| Compound | Symmetry | Method | Result |
|---|---|---|---|
| C18H14O2Se2 | P-1, #2 | evGW0@r2SCAN | computed smallest direct gap 2.468 eV |
| Y3Pd4As4 | Immm, #71 | r2SCAN meta-GGA | density 7.699 g/cm³; mean distance to the nearest neighbour 2.607 Å; lattice constant a 3.993 Å; lattice constant b 4.245 Å; lattice constant c 25.25 Å; mean distance from the Pd site to its first shell of neighbours 2.500 Å |